With r²SCAN, we obtain for HfPdAl2 in P4/mmm a ΔEf of -0.61 eV per atom.
Calculations on monoclinic Ca2La2Al3GaSi4 in Cm, No. 8 with GGA-PBEsol yield a ΔEf of -0.54 eV per atom.
Calculations on cubic Be4IrAl intermetallic in F-43m, No. 216 with RPA@r2SCAN yield a ΔEf of -0.61 eV per atom.
Calculations on monoclinic In3Al2As3P2 in Cm, No. 8 with optB86b-vdW (remark: doubtful: it includes the strain energy of another functional's geometry) yield a ΔEf of -0.32 eV per atom.
With HSE, we obtain for orthorhombic IrRuO4 (iridium ruthenium oxide) in Cmmm, No. 65 (1 + 1 superlattice) (remark: doubtful: it includes the strain energy of another functional's geometry) a ΔEf of -0.88 eV per atom.
Calculations on MgAgP in P4/nmm with r2SCAN+rVV10 yield a ΔEf of -0.34 eV per atom.
Calculations on orthorhombic Zr4N (zirconium nitride) in Cmmm, No. 65 with HSE (remark: doubtful: it includes the strain energy of another functional's geometry) yield a ΔEf of -0.79 eV per atom.
With DFT-LDA, we obtain for orthorhombic Ta3MoSi2 (tantalum molybdenum silicide) in Fmm2, No. 42 (remark: doubtful: it includes the strain energy of another functional's geometry) a ΔEf of -0.50 eV per atom.
Calculations on trigonal Sn2TiS2Se4 in P3m1, No. 156 with rVV10 yield a ΔEf of -0.61 eV per atom.
With DFT-LDA, we obtain for Sn2PbSi5 in Cm (remark: doubtful: it includes the strain energy of another functional's geometry) a ΔEf of 0.19 eV per atom.
Calculations on tetragonal B2PAs in P-4m2, No. 115 with HSE yield a ΔEf of -0.29 eV per atom.
Calculations on hexagonal Sc2Ni2GeSi in P-6m2, No. 187 with HSE (remark: doubtful: it includes the strain energy of another functional's geometry) yield a ΔEf of -0.84 eV per atom.
Calculations on tetragonal ZnNi2Ga intermetallic in P4/mmm, No. 123 with WC yield a ΔEf of -0.35 eV per atom.
With r²SCAN, we obtain for Cu2GaGe3 in P-4m2 a ΔEf of 0.11 eV per atom.
With SevenNet-0+D3(BJ) (machine-learned potential), we obtain for Bi4SeTe5 in C2/m a ΔEf of -0.29 eV per atom.
Calculations on Zr6Al2GaC3 in C2/m with HSE yield a ΔEf of -0.80 eV per atom.
Calculations on NbW5Ta2 in I4/mmm with r²SCAN yield a ΔEf of -0.08 eV per atom.
Calculations on monoclinic HgZnSeTe in Cc, No. 9 with PET-OMAD-S (machine-learned potential) yield a ΔEf of -0.34 eV per atom.
Calculations on tetragonal Ti2NbZn intermetallic in I4/mmm, No. 139 with vdW-DF2 yield a ΔEf of -0.04 eV per atom.
With PET-OMat-S (machine-learned potential), we obtain for hexagonal Ta2Nb3VN6 (tantalum niobium vanadium nitride) in P-6m2, No. 187 a ΔEf of -1.07 eV per atom.
Calculations on orthorhombic Cd3MoN4 (cadmium molybdenum nitride) in Pmn21, No. 31 with r2SCAN+rVV10 yield a ΔEf of -0.08 eV per atom.
With optB88-vdW, we obtain for tetragonal LiCuSc2S4 (lithium copper scandium sulfide) in I-42m, No. 121 a ΔEf of -1.60 eV per atom.
Calculations on MgCdZn2Te4 in Amm2 with r²SCAN yield a ΔEf of -0.63 eV per atom.
Calculations on cubic Au3NbTe4 (gold niobium telluride) in P-43m, No. 215 with DFT-LDA yield a ΔEf of -0.23 eV per atom.
Calculations on GaInAl2O6 in P-3m1 with mBEEF yield a ΔEf of -2.58 eV per atom.
Calculations on orthorhombic AgCuO2 (silver copper oxide) in Pmna, No. 53 with HSE (remark: doubtful: it includes the strain energy of another functional's geometry) yield a ΔEf of -0.13 eV per atom.
Calculations on orthorhombic BaZnAgSnGe in Imm2, No. 44 with GGA-PBEsol yield a ΔEf of -0.42 eV per atom.
Calculations on Mg2CoPtCu4 in I4/mmm with SevenNet-l3i5 (machine-learned potential) (remark: not the ground state) yield a ΔEf of -0.14 eV per atom.
With HSE, we obtain for rhombohedral InGa5B2P8 in R3m, No. 160 a ΔEf of -0.25 eV per atom.
With GGA-PBEsol, we obtain for Ga3B2As5 in Imm2 a ΔEf of -0.08 eV per atom.
With PBEsol+D3(BJ), we obtain for rhombohedral SrBiO3 (strontium bismuth oxide) in R-3, No. 148 a ΔEf of -1.99 eV per atom.
With PET-OMat-S (machine-learned potential), we obtain for trigonal TiW2CN2 in P3m1, No. 156 a ΔEf of -0.61 eV per atom.